- WMoTe$_{4}$, isolated sheet: GGA-PBE electron affinity χ 3.54 eV
- scheelite-type strontium tungstate, (001) face, film thickness 8.9 Å: WC electron affinity χ 2.57 eV
- Sb2Te3 (space group R-3m), sheet, 2 layers: HSE electron affinity χ 4.13 eV
- SnSiGe$_{2}$ (space group C2/m, no. 12), (100) face, H-capped slab of thickness 20.5 Å: GGA-PBE electron affinity χ 4.26 eV
- bismuth oxyselenide (space group I4/mmm, no. 139), (101) face, film thickness 3.7 Å: r²SCAN electron affinity χ 3.41 eV
- SiGe$_{3}$ (space group P3m1, no. 156), (11-20) face, H-capped slab of thickness 8.0 Å: GGA-PBE electron affinity χ 3.34 eV
- InGaAlAs$_{3}$ (space group Imm2, no. 44), (010) face, film thickness 6.2 Å: RPBE electron affinity χ 4.57 eV
- lithium gallium sulfide (space group I-42d, no. 122), (110) face, film thickness 8.0 Å: optB88-vdW electron affinity χ 3.62 eV
- SnGeO$_{4}$ (space group Cmmm, no. 65), (100) face, film thickness 6.5 Å: PBE+D3(BJ) electron affinity χ 6.87 eV
- Si2GeSn (space group P3m1), (11-20) surface, 4.1 Å film, hydrogen-capped: rVV10 electron affinity χ 2.86 eV
- Bi$_{3}$SbTe$_{6}$ (space group Cm, no. 8), isolated sheet, layer count 2: PBE+D3(BJ) (remark: doubtful) electron affinity χ 4.35 eV
- pyrite-type ruthenium diselenide, (001) face, film thickness 5.9 Å: GGA-PBEsol electron affinity χ 4.41 eV
- matlockite-type SrFBr, (100) face, film thickness 8.3 Å: PBE0@PBE electron affinity χ 1.12 eV
- PtSTe (space group P3m1), sheet, 1 layer: PBE+D3(BJ) (remark: doubtful) electron affinity χ 3.90 eV
- cubic calcium fluoride, (111) face, film thickness 15.7 Å: GGA-PBEsol electron affinity χ 1.26 eV
- zinc metastannate (space group C2/m, no. 12), (001) face, film thickness 23.0 Å: GGA-PBE electron affinity χ 6.15 eV
- ScAlO3 (space group R3c), (11-20) surface, 10.2 Å film: GGA-PBE electron affinity χ 2.78 eV
- cadmium germanium nitride (space group P3m1, no. 156), (11-20) face, film thickness 4.9 Å: GGA-PBEsol electron affinity χ 5.12 eV
- SnSi$_{2}$Ge$_{3}$ (space group Imm2, no. 44), (010) face, H-capped slab of thickness 18.4 Å: HSE06@PBE electron affinity χ 3.51 eV
- In$_{2}$GaP$_{2}$As (space group Imm2, no. 44), (010) face, film thickness 6.1 Å: DFT-LDA electron affinity χ 4.69 eV
- beta-silver(I) telluride (space group P2$_{1}$/c, no. 14), (010) face, film thickness 4.4 Å: DFT-LDA electron affinity χ 4.21 eV
- SnGeSe4, sheet: GGA-PBE electron affinity χ 5.55 eV
- InGaS$_{2}$ (space group R3m, no. 160), isolated sheet, layer count 4: r²SCAN+D4 (remark: doubtful) electron affinity χ 5.30 eV
- Bi2SSeTe (space group R3m), sheet, 2 layers: DFT-LDA (remark: doubtful) electron affinity χ 5.43 eV
- SnSb$_{2}$Te$_{4}$ (space group R-3m, no. 166), isolated sheet, layer count 2: HSE electron affinity χ 4.26 eV
- BiSb$_{3}$Se$_{2}$Te$_{4}$, isolated sheet: DFT-LDA electron affinity χ 4.65 eV
- NaGaSe$_{2}$ (space group I4/mcm, no. 140), (101) face, film thickness 7.4 Å: PBE+D3(BJ) electron affinity χ 3.49 eV
- Hf$_{3}$ZrSe$_{8}$ (space group C2/m, no. 12), isolated sheet, 1-layer-thick film: optB88-vdW electron affinity χ 5.23 eV
- Si3GeSn2 (space group Imm2), (100) surface, 8.2 Å film, hydrogen-capped: r²SCAN electron affinity χ 3.54 eV
- Sb$_{2}$SeTe$_{2}$, S$_\text{Se}$ in a sheet, substituted fraction x = 1/7: MS2 (remark: doubtful) electron affinity χ 4.27 eV
- InGaN$_{2}$ (space group R3m, no. 160), (11-20) face, film thickness 6.8 Å: vdW-DF-cx electron affinity χ 4.47 eV
- yttrium niobate (space group Imm2, no. 44), (010) face, film thickness 9.9 Å: r²SCAN electron affinity χ 3.09 eV